* InGaZnO₄ in the amorphous phase, In atom (bonded to 5 O; 3.46 Å from the defect) at an O vacancy (charge +2; the missing O was bonded to 2 Ga and 1 Zn; nearest metals Ga at 2.3 Å, Zn at 2.4 Å, Ga at 2.4 Å, Ga at 3.1 Å and In at 3.5 Å): DFT-r2SCAN (remark: not checked against measurements; a learned potential made the glass; without the cell's charged background, about 0.2 eV higher per unit of positive charge; with the core hole its sign may differ) initial-state ΔBE(In 1s) vs. the In mean in the defect-free film -0.22 eV, initial-state chemical shift of the In 1s XPS binding energy from the same atom's defect-free value 0.01 eV